First-principles data

We ran HSE06 on r2SCAN geometries on an O atom (neighbours Ga at 1.79 Å (which has 3 O), In at 2.08 Å (5 O), In at 2.21 Å (6 O); 2.58 Å from the defect) at an O vacancy (charge +1; the missing O was bonded to 1 In, 1 Ga and 1 Zn; nearest metals Ga at 1.8 Å, In at 2.1 Å, Zn at 2.7 Å, Zn at 3.0 Å and Ga at 3.4 Å) in amorphous InGaZnO4 (remark: not checked against measurements; a learned potential made the glass; this form is never the stable one in HSE06) and found that its A_iso(¹⁷O) is -61.0 MHz, its principal ¹⁷O hyperfine coupling constant of smallest magnitude is -46.0 MHz, its ¹⁷O HFC tensor principal value of intermediate magnitude is -47.0 MHz and its principal ¹⁷O hyperfine coupling constant of largest magnitude is -92.0 MHz.